Calculated properties

| formula | space group | method | density [g/cm^3] | formation energy with respect to competing phases [meV atom⁻¹] | atomization energy per atom [eV per atom] |
|---|---|---|---|---|---|
| trigonal CsHf8N11 | P-3m1 | r2SCAN meta-GGA | 7.49 | 277 | 6.69 |